First-principles data

1. TlErS2 (0001)/La2SiO5 (100) heterostructure: r2SCAN+rVV10 with HSE06 band edges (remark: 4f levels left out) valence offset (film less substrate) 2.87 eV, conduction offset (film less substrate) -1.55 eV
2. interface between HfV and a-Al2O3: DFT (r2SCAN) (remark: a learned potential made the glass; this method failed a lab check: effective work function on HfO₂) effective work function 3.62 eV
3. Pbcn W2C(101) on R-3m PdCoO2(01-12): r2SCAN+rVV10 work of separation 3.23 J/m², shortest distance across 1.94 Å, contact potential -0.687 eV
4. Ge2Sb2Te5 (0001)/monoclinic HfZrO4 (001) [ferroelectric hafnia (100)] heterostructure: r2SCAN+rVV10 with HSE06 band edges valence offset (film less substrate) 3.89 eV, conduction offset (film less substrate) -1.50 eV
5. film of ZrSi2 (010) on SrGd2O4 (001): r2SCAN+rVV10 (remark: this method failed a lab check: work of separation) work of separation 1.73 J/m²
6. PrOI (001) with a tetragonal MoO2 (100) overlayer: r2SCAN+rVV10 with HSE06 band edges (remark: this method failed a lab check: a barrier's change between two metals on one substrate; 4f levels left out) electron barrier 3.76 eV, hole barrier 0.564 eV
7. P63/mmc Cr2AlC(0001) on Pm-3m VRh3(111): r2SCAN+rVV10 work of separation 5.33 J/m², shortest distance across 2.30 Å, contact potential -0.564 eV
8. Pmc21 AlInN2(010) [wurtzite (10-10)] on P63mc ZnO(0001)B, fit 4: r2SCAN+rVV10 work of separation 2.39 J/m², shortest distance across 1.89 Å, interface dipole 0.351 eV
9. MgAl2S4 on SnS2: r2SCAN+rVV10 with HSE06 band edges (remark: this method failed a lab check: barrier for holes) hole barrier from the lower sheet into the upper -1.44 eV
10. film of Ca3V2O8 (100) on LiC (011): r2SCAN+rVV10 work of separation 0.756 J/m², shortest distance across 1.88 Å, interface dipole 0.235 eV
11. film of V3B4 (001) on Ba3As2O8 (0001), fit 2: r2SCAN+rVV10 shortest distance across 2.20 Å, interface dipole 4.43 eV
12. Fm-3m Ag(110) on Pmn21 Te2SO7(110), fit 3: r2SCAN+rVV10 with HSE06 band edges (remark: this method failed a lab check: a barrier's change between two metals on one substrate) electron barrier 1.82 eV, hole barrier 3.01 eV
13. C2/c BiO2(111) on Fd-3m Si(111): r2SCAN+rVV10 with HSE06 band edges valence offset (film less substrate) -1.93 eV, conduction offset (film less substrate) -0.738 eV
14. amorphous Si0.9P0.1O2.05 on GaN: r2SCAN with hybrid band edges (remark: a learned potential made the glass) hole barrier 2.55 eV
15. film of MgAg (100) on tetragonal ZrO2 (001): r2SCAN+rVV10 (remark: this method failed a lab check: work of separation) work of separation 1.20 J/m²
16. I4/mmm Pr2O2Te(103) on R3m BaTiO3(11-20): r2SCAN+rVV10 with HSE06 band edges (remark: 4f levels left out) valence offset (film less substrate) 2.44 eV, conduction offset (film less substrate) 1.02 eV
17. bilayer CrBr3: r2SCAN+rVV10 (remark: this method failed a lab check: normal stiffness) normal stiffness 44.8 GPa/nm
18. P-31m InSiTe3(0001) on P63/mmc SrIn2P2(0001): r2SCAN+rVV10 work of separation 0.853 J/m², shortest distance across 3.30 Å, interface dipole 0.463 eV
19. Au on a Cd2SeTe (110) substrate: r2SCAN with HSE06 band edges (remark: this method failed a lab check: a barrier's change between two contacts on one III–V crystal; this method failed a lab check: a barrier's change between two nitrides or other such compounds on Si or Ge) electron barrier 0.148 eV, hole barrier 0.949 eV
20. LaCuOSe (100)/Bi2O2Se (103) heterostructure: r2SCAN+rVV10 with HSE06 band edges valence offset (film less substrate) 1.03 eV, conduction offset (film less substrate) 2.71 eV
21. film of Ba3As14 (011) on hexagonal CdSe (10-10): r2SCAN+rVV10 work of separation 0.321 J/m², shortest distance across 2.59 Å, interface dipole -0.309 eV
22. MgGaAlTe4 [I-4]: DFT (r2SCAN) formation energy -0.66 eV per atom
23. film of Cu2SnTe3 (010) on cubic HfO2 (110), fit 2: r2SCAN+rVV10 (remark: this method failed a lab check: work of separation) work of separation 0.438 J/m²
24. C-terminated MoC (0001) with a Bi (0001) overlayer: r2SCAN+rVV10 work of separation 1.56 J/m², contact angle 0 degrees, spacing 1.64 Å
25. film of LaBO3 (101) on GeAsSe (001): r2SCAN+rVV10 work of separation 0.328 J/m², shortest distance across 3.00 Å, interface dipole -0.304 eV
26. P63/mmc SrAgP(10-10) on Pnma MoO3(100): r2SCAN+rVV10 work of separation 0.557 J/m², shortest distance across 2.22 Å, interface dipole -2.90 eV
27. BaMg2P2 (0001)/GaP (110) heterostructure: r2SCAN+rVV10 with HSE06 band edges valence offset (film less substrate) -0.353 eV, conduction offset (film less substrate) -0.809 eV
28. film of RbLaS2 (10-14) on Cu2O (110): r2SCAN+rVV10 shortest distance across 2.09 Å, interface dipole -0.763 eV
29. film of RuP2 (010) on SiO2 (101) (P4_12_12): r2SCAN+rVV10 shortest distance across 1.64 Å, interface dipole -1.42 eV
30. film of VN (100) on hexagonal BN (0001): r2SCAN+rVV10 (remark: this method failed a lab check: work of separation) work of separation 0.459 J/m²
31. Fm-3m Pb(111) on Fd-3m YPt2(111): r2SCAN+rVV10 work of separation 1.96 J/m², shortest distance across 2.80 Å, contact potential -0.148 eV
32. Fm-3m NaI(110) on I-42d CuInS2(110): r2SCAN+rVV10 with HSE06 band edges valence offset (film less substrate) -1.36 eV, conduction offset (film less substrate) 1.92 eV